Simulation summary

Pt4Si3Ge in Pm, -1% uniaxial strain along [001] by DFT-PBEsol (remark: without LO-TO splitting) -> top optical phonon 400 cm-1
monoclinic BaAuSi2P3 in P2_1/m by HISS -> volume 23 Å³/atom
ZnS in P3m1, +2% biaxial strain in the (11-20) plane, other dimensions held by HSEsol -> computed band gap 3.0 eV; vs measured: unstrained ZnS (phase not stated): band gap 3.68 eV (bulk, approximate value)
tetragonal Ta2Nb2Fe in I4/mmm by PET-OMat-S (machine-learned potential) -> highest zone-centre vibration of the computed cell 240.6 cm⁻¹